Computed values

Q: What does vdW-DF-C09 give for La₂Ni₂Ga intermetallic [C2/c] (remark: doubtful: it includes the strain energy of another functional's geometry)?
A: The energy of formation is -0.44 eV per atom.

Q: What does GGA-PBEsol give for the (112̄0) facet of RbY₂TlS₄ (rubidium yttrium thallium sulfide) [P6̄m2] (6.0 Å thick film)?
A: The surface energy is 0.73 J/m².

Q: What does r2SCAN+rVV10 give for the (010) facet of LaYNiCu intermetallic [Amm2] (11.3 Å thick film)?
A: The surface energy is 1.31 J/m².

Q: What does r2SCAN meta-GGA give for a (100)-oriented GaIn₂Te₂Se surface [I4mm] (6.3 Å thick film)?
A: The mean distance to the nearest neighbour is 2.779 Å, the distance between the film's outermost nuclei is 4.716 Å and the shortest distance between two atoms is 2.651 Å.

Q: What does BLYP give for a (112̄0)-oriented ordered Hf₀.₂₅Zr₀.₂₅Ti₀.₅N surface [R3̄m] (6.2 Å thick film) (remark: doubtful: it includes the strain energy of another functional's geometry)?
A: The surface energy is 2.32 J/m².

Q: What does r2SCAN meta-GGA give for the (110) facet of TiRu₂Pt₂Al₃ intermetallic [P4mm] (6.5 Å thick film)?
A: The surface energy is 1.84 J/m².

Q: What does HISS give for Ag3Hg2In3Te6Se2 [P1]?
A: The mean electron mass is 0.08 electron masses.

Q: What does r2SCAN meta-GGA give for the (001) surface of V11Co [Immm] (18.4 Å film)?
A: The surface energy is 2.91 J/m².

Q: What does rev-vdW-DF2 give for a neutral missing La atom (site 1 of 5) in La₁₄YAl intermetallic [P4/mmm] (32-atom host supercell, chemical potentials taken from the elemental phases) (remark: doubtful: it includes the strain energy of another functional's geometry)?
A: The defect formation energy is 1.75 eV.

Task: estimate the r2SCAN meta-GGA result for a neutral Al-on-Nb antisite (next to 4 Nb and 12 V) in Nb3V8Al [P3m1] (36-atom cell, from the pure elements).
Answer: defect formation energy 0.27 eV

Task: estimate the rVV10 result for a two-dimensional structure of CdPbBr₂I₂ [C2/m] (3-layer-thick film).
Answer: computed smallest direct gap 2.314 eV

Task: estimate the EAM (force field) result for the (101) surface of Zr3Ti2Ag [P4/mmm] (11.9 Å film).
Answer: surface energy 1.52 J/m²

Task: estimate the mBEEF result for a W substitutional on vanadium in Ti₅VC₃ (titanium vanadium carbide) [Cmmm] (1 out of 4).
Answer: density of states within about 0.4 eV of the Fermi level 0.601 states/eV per atom

Q: What does SG4 give for neutral La on the In site in LaPd₉In₂ intermetallic [P4/mmm] (24-atom host supercell, chemical potentials taken from the elemental phases) (remark: doubtful: it includes the strain energy of another functional's geometry)?
A: The defect formation energy is -1.57 eV.

Q: What does r2SCAN+rVV10 give for a neutral native Ni interstitial in Ni₃Cu₃S₈ (nickel copper sulfide) [R3̄m] (28-atom simulation cell)?
A: The density of states within about 0.4 eV of the Fermi level is 0.638 states/eV per atom.

Q: What does HSE06 hybrid DFT give for the (001) facet of VAlF₅ (vanadium aluminum fluoride) [Immm] (7.6 Å thick film)?
A: The largest spin moment on one atom is 2.380 μB.

Task: estimate the PET-MAD-S 1.6 (machine-learned potential) result for Sc₂Se₃ (scandium selenide) [Pnma].
Answer: volume 21.2 Å³ per atom

Task: estimate the HISS result for the (100) facet of Ag₂CuSnTe₄ (silver copper tin telluride) [I4̄2m] (9.2 Å thick film).
Answer: work function 5.34 eV

Q: What does v2-sregTM give for Ni₃Ag₅Au₄In₄ intermetallic [P4̄3m]?
A: The density of states within about 0.4 eV of the Fermi level is 0.407 states/eV per atom.

Q: What does rVV10 give for As substituting for S (site 1 of 2) in 4Hb-TaS2 [P63/mmc] (1 in 24)?
A: The density of states within about 0.4 eV of the Fermi level is 0.532 states/eV per atom.

Task: estimate the GGA-PBEsol result for the (100) facet of PdTi₂Ge₂ (palladium titanium germanide) [P4/mbm] (6.4 Å thick film).
Answer: surface energy 1.93 J/m²

Q: What does GGA-PBEsol give for the (112̄0) facet of CoPt₃Ni₃ intermetallic [R3m] (4.0 Å thick film)?
A: The computed band gap is 0.00 eV.

Q: What does GGA-PBEsol give for a P substitutional on Cu in chalcopyrite AlCuSe₂ [I4̄2d] (1 out of 10)?
A: The substitution energy is 2.59 eV.

Task: estimate the TM result for Mo₂PtPd₆ intermetallic [C2/m] (remark: doubtful: it includes the strain energy of another functional's geometry).
Answer: energy of formation -0.10 eV per atom